Computed values

1. Ge4S2SeTe in Cm, at 1 GPa: PBEsol volume 21 Å³/atom
2. TaPd₆Al in P4/mmm: AM05 volume 15 Å³/atom
3. Sn2GePb9 in P3m1: HISS volume 38 Å³/atom
4. W₂CSi in Pmm2: HSE06 volume 13 Å³/atom